Simulation summary

Within r²SCAN, SrCaTi2O6 (P4/mmm) (1 + 1 superlattice) is found to have a median ħω of optical transitions of 6.308 eV.

ordered In2Te0.5S0.5 (C2/m) ((2+2) SL) was studied in GGA-PBEsol, where its D(E) averaged from about 0.4 eV below to about 0.4 eV above EF equals 0.332 states/eV per atom.

Sc3BiSeS (Pmmn) ((2+2) SL) was studied in r²SCAN, where its D(E) averaged from about 0.4 eV below to about 0.4 eV above EF equals 0.524 states/eV per atom.

U2CuNiP4 (P21/m) ((2+2) SL) was studied in GGA-PBEsol, where its volume per atom equals 16 Å^3/atom.